Simulation summary

Crystal & Symmetry & Case & Theory & Remark & Result \\
\hline
Sn$_2$C$_3$Si$_3$ & Amm2, No. 38 & - & r2SCAN meta-GGA & - & density of states within about 0.2 eV of the Fermi level 0.316 states/eV per atom \\
CoNiIn$_6$ & P4/mmm, No. 123 & - & DFT (PBEsol) & - & density of states within about 0.2 eV of the Fermi level 0.566 states/eV per atom; spin polarisation near the Fermi level -1.94 %; largest spin moment on one atom 0.545 μB \\
orthorhombic AgCNS & Pnnm, No. 58 & ε = +2% along [001], all other strain components zero & HSE06 hybrid DFT & - & theoretical smallest direct gap 3.574 eV \\
TlSnSbBr$_6$ & P312, No. 149 & - & HSE06 hybrid DFT & - & density 4.334 g/cm³; mean distance to the nearest neighbour 2.897 Å; lattice constant a 7.489 Å; lattice constant c 7.290 Å; mean distance from the Sn site to its 6 nearest neighbours 2.996 Å \\
ZrTi$_3$Co$_2$Ni$_2$Ge$_4$ & Pm, No. 6 & - & HSE06 hybrid DFT & - & density of states within about 0.4 eV of the Fermi level 0.443 states/eV per atom \\
FeNb$_2$S$_6$ & Cm, No. 8 & -0.8% [010] uniaxial strain & rVV10 & - & volume 19 Å³ per atom \\
YWF$_6$ & Fm$\bar{3}$m, No. 225 & - & r2SCAN meta-GGA & - & volume 19 Å³ per atom \\
Mg$_2$Pb$_2$ZnSe$_5$ & Imm2, No. 44 & - & HSE06 hybrid DFT & - & theoretical band gap 1.8 eV \\
Zn$_2$Hg$_2$Se$_3$S & Pm, No. 6 & - & DFT (PBEsol) & - & elastic Debye temperature 201.1 K \\
Sn$_6$NO & R$\bar{3}$, No. 148 & - & r2SCAN meta-GGA & - & density 7.132 g/cm³; mean distance to the nearest neighbour 2.438 Å; lattice constant a 5.778 Å; lattice constant c 17.93 Å; mean distance from the Sn site to its 2 nearest neighbours 2.459 Å \\
Fe4Co3PdB4 & Amm2 & - & PET-OMat-S (machine-learned potential) & without LO-TO splitting & highest zone-center phonon frequency 529 cm⁻¹ \\
CaRhCoP$_2$ & I$\bar{4}$m2, No. 119 & under 16 GPa pressure & DFT (PBEsol) & - & volume 13 Å³ per atom \\